Simulation summary

Q: What does HSE06 hybrid DFT give for an O vacancy with added 2 H near the interface of SiO2 on relaxed Si0.25Ge0.75(001) (0.0 Å into the amorphous SiO2 from interface 1) (remark: one site in one model)?
A: The net magnetic moment (spin only) in charge state 0 is 0.00 Bohr magnetons.